DFT results

compound  space group  case  method  result  observed
orthorhombic niobium oxide arsenate  Pnma  -  SevenNet-0+D3(BJ) (machine-learned potential)  mean atomic volume 16 Å^3/atom  -
cubic tin disulfide(001) surface  Fd-3m  7.8 Å film  HSE06@PBE  theoretical minimum direct energy gap 1.947 eV  bulk SnS2 (CdI2 type, P-3m1): smallest direct gap = 2.88 eV (single crystal, forbidden direct transitions, optical absorption)
SnSi5C4Ge2  P1  neutral Sn-on-Si antisite (site 1 of 5), 24-atom cell  PBEsol  average nearest-neighbor outward relaxation at the defect site 0.207 Å; largest displacement magnitude among host-lattice atoms 0.287 Å  -
trigonal Ga4Al2P3As3  P3m1  neutral P antisite on the As site (site 3 of 3), 36-atom cell, from the pure elements  MACE-MPA-0 (machine-learned potential)  E_f -0.3 eV  -
cubic Li4Mg8GaAg3  Pm-3m  -  PET-MAD-S 1.6 (machine-learned potential)  transverse sound velocity v_t of the polycrystalline aggregate 2.986 km/s; Debye characteristic temperature from elastic data 375.1 K  -
rhombohedral magnesium oxide  R-3m  P-for-O substitution, under -2.4% of biaxial strain in the (111) plane, 1 in 16  PBE  a-axis length 2.931 Å; lattice parameter c 7.696 Å; average distance from the dopant site to its 6 nearest neighbors 2.300 Å; relative change in mean atomic volume 3.798 %  -
rhombohedral CoFe(11-20) surface  R-3m  6.3 Å film  PBE  mean NN distance 2.429 Å; extent of the slab's atomic coordinates along the surface normal 5.035 Å; minimum nearest-neighbour distance 2.363 Å  -
L10 PtZn  P4/mmm  Pd substituting for Pt, 12.5% Pd  PBE  a-axis length 2.883 Å; lattice parameter c 3.509 Å; average distance from the dopant site to its 12 nearest neighbors 2.752 Å; relative change in mean atomic volume -0.238 %  -